compound  case  functional  remark  change in transition-state energy from the clean surface, with both energies relative to the gas [eV]
the reaction Ru(acac)2(CO)2* → Ru(acac)2(CO)* + CO* on Ru(0001) precovered with 15.7 Zn per nm²  1.59 nm² cell, acac: acetylacetonate  rev-vdW-DF2  this method missed its lab check on clean surfaces' barriers; it binds differently on the clean surface  4.03
BH3* → BH2* + H* on Ir(111) precovered with 21.3 B/nm²  1.03 nm² cell  optB88-vdW//rev-vdW-DF2  the same calculation in rev-vdW-DF2 missed its lab check on clean surfaces' barriers; the surface itself rearranges; the layer rearranges into a higher form than its reference, and a lower one may exist; the search may have missed a lower arrangement of the layer; the clean surface's value is doubtful  0.71
the reaction CH3CH2I* → CH3CHI* + H* on Rh(111) precovered with 2.5 Me-amd per nm²  1.57 nm² cell, Me-amd: N,N'-dimethylacetamidinate  RPBE//rev-vdW-DF2  the barrier may be too high, as the path starts above the reactants' lowest state; the clean surface's cell may differ in width; the clean surface's value is doubtful  1.97